| formula | space group | method | remark | formation energy [eV per atom] |
|---|---|---|---|---|
| La3ScO6 | P3m1, trigonal | LAK | doubtful: it includes the strain energy of another functional's geometry | -3.68 |
| Zn8S5Se3 | P3m1 | TPSS | doubtful: it includes the strain energy of another functional's geometry | -0.72 |